{"formula": "orthorhombic Ga₂S₂BrI", "sg": "Pmm2", "xc": "PET-OMat-S+D3(BJ) (machine-learned potential)", "wavenumber of the lowest-lying optical phonon at the Brillouin zone centre (negative if imaginary) [cm^-1]": 40.21}
{"formula": "rhombohedral SrPbSSe", "sg": "R3m", "xc": "DFT-PBEsol", "ε(0)": 26.0}